DFT results

Calculations on the reaction OH* + PhPO3H2 → C6H6O3P* + H2O (with further changes of bonds; PhPO3H2 = phenylphosphonic acid) on amorphous HfO$_{2}$ surface with an OH density of 6.7 nm⁻² (1.19 nm² surface unit cell, gas-phase pressure of 10 Pa) with transition-state theory on r²SCAN+rVV10 (remark: this method missed its lab check on sticking probabilities; one patch of a glass that a learned potential made; with estimated vibrations) yield an Arrhenius E$_{a}$ of the reaction from the adsorbed state at 250 °C of 0.12 eV, a base-10 logarithm of the Arrhenius A factor for reaction from the adsorbed precursor state in s⁻¹ at 250 °C of 12.4, a log10 of the forward rate constant from the adsorbed state (s⁻¹) at 250 °C of 11.2 and a log10 of the probability of reaction per gas-surface collision at 250 °C of 0.0. With transition-state theory on rev-vdW-DF2//r²SCAN+rVV10, we obtain for the reaction Ru(EtCp)2 → C14H17Ru* + H* (by C-H scission; Ru(EtCp)2 = bis(ethylcyclopentadienyl)ruthenium) at a full inhibitor layer of pivalic acid (bound by tBuCOOH → C5H9O2* + ½ H2; 3.8 per nm²) on bare Ru(0001) (1.57 nm² cell, gas at 10 Pa) (remark: not checked against measurements; an unconfirmed saddle; the inhibitors move aside, over an unknown barrier; with estimated vibrations) an Arrhenius E$_{a}$ of the reaction from the adsorbed state at 250 °C of 0.98 eV, a log10 of the forward rate constant from the adsorbed state (s⁻¹) at 250 °C of 3.3, a log10 of the reverse rate constant in s⁻¹ at 250 °C of 9.1 and a log10 of the probability of reaction per gas-surface collision at 250 °C of -10.4. Calculations on the reaction [C4H10O3P]H* + MoCl5 → [C4H10O3P]MoCl4* + HCl at a full inhibitor layer of butylphosphonic acid (bound by BuPO3H2 → PC4H10O3* + ½ H2; 5.4 per nm²) on bare W(110) slab (1.48 nm² surface unit cell, gas-phase pressure of 10 Pa) with transition-state theory on r²SCAN+rVV10 (remark: not checked against measurements; each molecule is taken to wait as the bound ion; from a constrained structure, not a true saddle; the adsorbed precursor is ionized, so this holds only at about one per cell; with estimated vibrations) yield an Arrhenius E$_{a}$ of the reaction from the adsorbed state at 400 °C of 2.38 eV, a base-10 logarithm of the Arrhenius A factor for reaction from the adsorbed precursor state in s⁻¹ at 400 °C of 11.4 and a log10 of the forward rate constant from the adsorbed state (s⁻¹) at 400 °C of -6.5. Calculations on the reaction Ru(EtCp)2 → C14H17Ru* + H* (by C-H scission; Ru(EtCp)2 = bis(ethylcyclopentadienyl)ruthenium) at a full inhibitor layer of 1,3-dimethylimidazol-2-ylidene (bound by IMe → C5H7N2* + ½ H2; 3.4 per nm²) on bare Cu(111) slab (1.48 nm² surface unit cell, gas-phase pressure of 10 Pa) with transition-state theory on r²SCAN+rVV10 (remark: not checked against measurements; an unconfirmed saddle; the inhibitors move aside, over an unknown barrier; with estimated vibrations) yield an Arrhenius E$_{a}$ of the reaction from the adsorbed state at 250 °C of 2.24 eV, a base-10 logarithm of the Arrhenius A factor for reaction from the adsorbed precursor state in s⁻¹ at 250 °C of 13.9, a log10 of the forward rate constant from the adsorbed state (s⁻¹) at 250 °C of -7.7, a log10 of the reverse rate constant in s⁻¹ at 250 °C of 8.0 and a log10 of the probability of reaction per gas-surface collision at 250 °C of -20.0. Calculations on the reaction O-H* + HfCl4 → O-HfCl3* + HCl at a full inhibitor layer of acetylacetone (enol) (bound by Hacac + OH* → C5H7O2* + H2O; 3.0 per nm²), less one molecule per cell, on hydroxylated m-ZrO$_{2}$($\bar{1}$11), bridging OH coverage 4.5 nm⁻² (1.33 nm² surface unit cell, gas-phase pressure of 10 Pa) with transition-state theory on ωB97M-V//r²SCAN+rVV10 (remark: not checked against measurements; a lower path may exist; from a constrained structure, not a true saddle; the reference layer relaxed to a lower form; the top may be a constrained point on the way into the layer; with estimated vibrations) yield an Arrhenius E$_{a}$ of the reaction from the adsorbed state at 250 °C of 1.03 eV, a log10 of the forward rate constant from the adsorbed state (s⁻¹) at 250 °C of 3.5 and a log10 of the probability of reaction per gas-surface collision at 250 °C of 0.0. Calculations on the reaction [C8H17O3P]H* + MoCl5 → [C8H17O3P]MoCl4* + HCl at a full inhibitor layer of octylphosphonic acid (bound by OctPO3H2 + NH2* → PC8H18O3* + NH3; 4.3 per nm²), less one molecule per cell, on a-Si$_{3}$N$_{4}$ with 4.3 NH$_{2}$/nm² and 4.3 NH/nm² (1.16 nm² surface unit cell, gas-phase pressure of 10 Pa) with transition-state theory on HSE06-D3(BJ)//r²SCAN+rVV10 (remark: not checked against measurements; an unconfirmed saddle; its edge-sharing tetrahedra may be unusually reactive; one patch of a glass that a learned potential made; the reference layer relaxed to a lower form; the slab has a lower form; with estimated vibrations) yield an Arrhenius E$_{a}$ of the reaction from the adsorbed state at 400 °C of 1.08 eV, a log10 of the forward rate constant from the adsorbed state (s⁻¹) at 400 °C of 3.7 and a log10 of the probability of reaction per gas-surface collision at 400 °C of -9.0. With transition-state theory on ωB97M-V//r²SCAN+rVV10, we obtain for the reaction O-H* + HfCl4 → O-HfCl3* + HCl at a full inhibitor layer of benzotriazole (bound by benzotriazole + OH* → C6H4N3* + H2O; 2.1 per nm²), less one molecule per cell, on amorphous SiO2 with 4.1 OH per nm² (1.45 nm² cell, gas at 10 Pa) (remark: not checked against measurements; one patch of a glass that a learned potential made; the reference layer relaxed to a lower form; the slab has a lower form; with estimated vibrations) an Arrhenius E$_{a}$ of the reaction from the adsorbed state at 250 °C of 1.27 eV, a log10 of the forward rate constant from the adsorbed state (s⁻¹) at 250 °C of 0.9, a log10 of the reverse rate constant in s⁻¹ at 250 °C of 10.7 and a log10 of the probability of reaction per gas-surface collision at 250 °C of -1.4. Calculations on the reaction [C6H6N]* + Hf(NMe2)4 → NMe2* + [C6H6N]Hf(NMe2)3 (Hf(NMe2)4 = tetrakis(dimethylamido)hafnium) at a full inhibitor layer of aniline (bound by aniline + OH* → C6H6N* + H2O; 4.2 per nm²) on Cu$_{2}$O(100) with 5.6 bridging OH per 100 Å² (model for the native oxide on copper) (1.43 nm² surface unit cell, gas-phase pressure of 10 Pa) with transition-state theory on rev-vdW-DF2//r²SCAN+rVV10 (remark: not checked against measurements; a surface atom is drawn up, over an unknown barrier; an inhibitor lifts off the surface, over an unknown barrier; from a constrained structure, not a true saddle; with estimated vibrations) yield an Arrhenius E$_{a}$ of the reaction from the adsorbed state at 250 °C of 3.90 eV, a log10 of the forward rate constant from the adsorbed state (s⁻¹) at 250 °C of -27.6 and a log10 of the probability of reaction per gas-surface collision at 250 °C of -41.9. Calculations on the reaction [C6H5S]* + MoO2Cl2 → Cl* + [C6H5S]MoO2Cl at a full inhibitor layer of benzenethiol (bound by PhSH + OH* → C6H5S* + H2O; 2.7 per nm²), less one molecule per cell, on amorphous Al2O3 with 7.2 OH per nm² (1.11 nm² cell, gas at 10 Pa) with transition-state theory on HSE06-D3(BJ)//r²SCAN+rVV10 (remark: not checked against measurements; from a constrained structure, not a true saddle; one patch of a glass that a learned potential made; the slab has a lower form; the true top may be higher; with estimated vibrations) yield an Arrhenius E$_{a}$ of the reaction from the adsorbed state at 400 °C of 0.75 eV, a log10 of the forward rate constant from the adsorbed state (s⁻¹) at 400 °C of 7.6, a log10 of the reverse rate constant in s⁻¹ at 400 °C of 9.6 and a log10 of the probability of reaction per gas-surface collision at 400 °C of -0.4. With transition-state theory on r²SCAN+rVV10, we obtain for the reaction butanal → C4H7O* + H* (by C-H scission) on bare Co(0001) (0.84 nm² cell, gas at 10 Pa) (remark: this method missed its lab check on sticking probabilities) an Arrhenius E$_{a}$ of the reaction from the adsorbed state at 250 °C of 0.11 eV, a base-10 logarithm of the Arrhenius A factor for reaction from the adsorbed precursor state in s⁻¹ at 250 °C of 13.0, a log10 of the forward rate constant from the adsorbed state (s⁻¹) at 250 °C of 11.8, a log10 of the reverse rate constant in s⁻¹ at 250 °C of 8.3 and a log10 of the probability of reaction per gas-surface collision at 250 °C of 0.0. Calculations on the reaction MoO2Cl2 → MoOCl2* + O* at a full inhibitor layer of phenol (bound by phenol → C6H5O* + ½ H2; 2.6 per nm²) on bare Mo(110) slab (1.54 nm² surface unit cell, gas-phase pressure of 10 Pa) with transition-state theory on optB88-vdW//r²SCAN+rVV10 (remark: not checked against measurements; from a constrained structure, not a true saddle; with estimated vibrations) yield an Arrhenius E$_{a}$ of the reaction from the adsorbed state at 400 °C of 0.18 eV, a log10 of the forward rate constant from the adsorbed state (s⁻¹) at 400 °C of 11.9, a log10 of the reverse rate constant in s⁻¹ at 400 °C of 7.0 and a log10 of the site-normalised forward rate (s⁻¹) at 400 °C, reverse step neglected of 2.1. With transition-state theory on optB88-vdW//r²SCAN+rVV10, we obtain for the reaction Ru(tmm)(CO)3 → Ru(tmm)(CO)2* + CO* (Ru(tmm)(CO)3 = tricarbonyl(trimethylenemethane)ruthenium) at a full inhibitor layer of HCOOH (bound by HCOOH → CHO2* + ½ H2; 5.6 per nm²), less one molecule per cell, on TiN (100), bare (1.78 nm² surface unit cell, gas-phase pressure of 10 Pa) (remark: not checked against measurements; from a constrained structure, not a true saddle; its electronic state is in doubt; the top may be a constrained point on the way into the layer; with estimated vibrations) an Arrhenius E$_{a}$ of the reaction from the adsorbed state at 250 °C of 1.48 eV, a log10 of the forward rate constant from the adsorbed state (s⁻¹) at 250 °C of -1.1, a log10 of the reverse rate constant in s⁻¹ at 250 °C of 7.2 and a log10 of the site-normalised forward rate (s⁻¹) at 250 °C, reverse step neglected of -5.7.